Simulation summary

clean Ru(0001), reaction Ru(EtCp)2 → C14H17Ru* + H* (by C-H scission; Ru(EtCp)2 = bis(ethylcyclopentadienyl)ruthenium) at a full inhibitor layer of ethanol (bound by EtOH → C2H5O* + ½ H2; 5.7 per nm²), less one molecule per cell,, supercell area of 1.57 nm² by rev-vdW-DF2//r2SCAN+rVV10 (remark: not checked against measurements; the inhibitors move aside, over an unknown barrier) => reaction energy (from the separated reactants to the adsorbed products) 0.20 eV
the reaction Mo(acac)2* + O* → Mo(acac)* + CH3C(O)2CHC(CH3)O* on Mo(321), acac: acetylacetonate by r2SCAN+rVV10//rev-vdW-DF2 (remark: this method puts whole depositions too far uphill) => reaction energy (each species adsorbed separately) 0.45 eV
clean Co(0001), reaction C4H9S* + H2O → BuSH + OH* at a full inhibitor layer of butanethiol (bound by BuSH → C4H9S* + ½ H2; 6.1 per nm²), supercell area of 1.47 nm² by optB88-vdW//r2SCAN+rVV10 (remark: r2SCAN+rVV10 missed its lab check on layers' densities and losses) => reaction energy (from the separated reactants to the adsorbed products) 1.26 eV, reaction energy (from the separated reactants to the separated products) 2.31 eV, desorption energy of the gaseous product 1.05 eV
reaction SiN(C(CH3)(NCH(CH3)2))(CH(CH3)2)* → iPr-amd* + Si* on Si-terminated CoSi2(111), iPr-amd: N,N'-diisopropylacetamidinate by r2SCAN+rVV10//rev-vdW-DF2 (remark: not checked against measurements) => reaction energy (each species adsorbed separately) 0.56 eV